HSE06 with r2SCAN's spin-orbit shift gives monolayer SnSb$_{2}$Te$_{4}$ stacked on monolayer PtTeS (remark: unreliable, as it has next to no gap) a calculated band gap of PtTeS of 1.23 eV and a calculated band gap of SnSb$_{2}$Te$_{4}$ of 0.585 eV.